| Formula | Space group | Method | Computed Eg (direct) [eV] |
|---|---|---|---|
| Mn2CrRuO6 | R3 | r2SCAN+U | 0.21 |